Calculated properties

PBEsol gives Pt₃Au₂Cu(100) surface [C2/m, monoclinic] (17.0 Å film) a WF of 5.4 eV. r2SCAN+rVV10+SOC predicts that Ti₂Pt₂GeSi [R3m, rhombohedral] has a calculated energy band gap of 1.0 eV. LDA predicts that a sheet of Zn₃CdCl₈ [R3̄m, rhombohedral] (1 layer) has an IP of 7.9 eV. LDA predicts that L10 MnGa(110) surface [P4/mmm, tetragonal] (9.6 Å film) has an electronic density of states near the Fermi level (within about 0.2 eV) of 0.768 states/eV per atom, a spin polarisation near the Fermi level of -9.05 % and a largest local magnetic moment (spin contribution) of 2.980 Bohr magnetons.